Al2InAs3 in Cc, (0 2 1) surface / r²SCAN+rVV10 / surface energy per unit area 1.05 J/m^2
TiLu2O5 in Cmcm, native titanium interstitial (Ti(i)) / the study of a defect in HSE06 (with r²SCAN's lattice and size correction) / deepest defect energy level above the VBM or below the CBM, whichever is closer (DFT-HSE06) 1.70 eV
TaCsB2O6 in Pmn21 / r²SCAN / STH level depth 2.60 eV / self-trapping energy EST of a hole 1.057 eV
In2Si2O7 in C2/m / DD-RSH-CAM with spin-orbit coupling / calculated E_gap 6.52 eV
Ra3Sb2O in Cmcm / r²SCAN+rVV10 / volume 36.9 Å3/atom
TiC2O6 in P21/c, (0 0 1) surface / the study of adsorption in HSE06 (starting from r²SCAN's structures) / CO adsorption energy (HSE06) -0.01 eV
GeAs4Te7 in P-3m1, neutral missing tellurium atom (V(Te)) / r²SCAN+D4 / total magnetic moment change ΔM upon vacancy formation 0.00 μB
PuPt5 in P6/mmm / r²SCAN / magnetization M 0.00 μ_B/atom
Al3PtCa in I4mm, (1 1 2) surface / r²SCAN / surface energy per unit area 1.13 J/m^2
VSnO4 in Cmmm, (0 2 1) surface / r²SCAN+U+rVV10 / surface energy per unit area 1.20 J/m^2
B1 HfN, (1 0 0) surface / r²SCAN (remark: on (100), nearest to Hf and N) / r2SCAN activation energy for dissociation of adsorbed H2O 0.41 eV / ETS for H2O dissociation in r2SCAN -0.434 eV / E_ads(dissociated H2O, adjacent fragments, r2SCAN) -0.80 eV
Co10Ba3O17 in R-3m, (0001) surface / r²SCAN / r²SCAN ΔE_ads(H) -0.926 eV
CdSe2O5 in C2/c / r²SCAN+rVV10 / magnetization M 0.00 μ_B/atom
AgZnGaSe3 in Cm / HSE06 / calculated minimum direct energy gap 1.14 eV
CaBi2O7B2 in Pnma / the Bethe-Salpeter equation (on r²SCAN's bands) / Bethe-Salpeter binding energy Eb of the first singlet exciton 0.382 eV / splitting between the lowest singlet and the lowest bright exciton 0.000 meV / energy difference ΔE between the first non-dark singlet state and the lowest singlet state 0.000 meV / total oscillator strength per unit volume of the lowest-energy bright exciton 0.95 per nm³ / oscillator strength of the first bright exciton along its strongest polarization direction 2.8 per nm³ / singlet–triplet energy gap ΔEST 144.5 meV
NaUO3 in Pnma, neutral O vacancy / r²SCAN+U / total magnetic moment change ΔM upon vacancy formation 0.00 μB
GaScZnO4 in C2/m / r²SCAN+rVV10 / magnetization M 0.00 μ_B/atom
CuGa3As2Te2 in P-4m2 / r²SCAN+rVV10 / mass per unit volume 5.71 g/cc / decomposition energy (negative if stable) 16 meV/atom / cohesive energy (E_coh) 3.41 eV per atom
NbTlF6 in R-3 / HSE06 / calculated minimum direct energy gap 5.26 eV / calculated energy gap including spin-orbit interaction 5.23 eV
Ta2Hf2C3 in R-3m, (0001) surface, slab: large / r²SCAN / r²SCAN ΔE_ads(H) -1.264 eV
Nb4Ti3Ba8O24 in P3m1 / r²SCAN / mass per unit volume 6.03 g/cc / decomposition energy (negative if stable) 20 meV/atom / cohesive energy (E_coh) 6.45 eV per atom
farringtonite Mg3P2O8 / r²SCAN / magnetization M 0.00 μ_B/atom
PrCsS2 in R-3m / r²SCAN / mass per unit volume 4.39 g/cc / decomposition energy (negative if stable) -151 meV/atom
Al2Mg2S5 in P-3m1 / r²SCAN+rVV10 / volume 19.9 Å3/atom
HgMg3S4 in P-43m, oxygen interstitial defect (O(i)) / the study of a defect (r²SCAN, against HSE06's band edges) / defect formation energy E_f (EF at midgap, most favorable chemical potentials) 1.86 eV / formation energy of the interstitial with the Fermi level at midgap, referenced to the pure element -0.73 eV
HgTl2SiTe4 in I-42m / HSE06 / calculated minimum direct energy gap 1.21 eV / calculated energy gap including spin-orbit interaction 0.95 eV
Cd8Zn3RhTe12 in P1 / HSE06 / calculated E_gap 1.28 eV
SnMnCdO4 in P4122 / HSE06 / maximum on-site magnetic moment 4.22 μB / μ_0M_s 0.00 T / energetic preference for ferromagnetism over the lowest-lying alternative ordering -16 meV per magnetic atom
LiAg7Cd16Al8S32 in I-42m / r²SCANh / volume 23.1 Å3/atom
RhTa2Hf2 in I4/mmm / r²SCAN / shear modulus 64 GPa / Young's modulus E 171 GPa
Al2CaP2 in P63/mmc / r²SCAN / volume 21.3 Å3/atom
CrLaO3 in Pnma / r²SCAN+U / magnetization M 0.00 μ_B/atom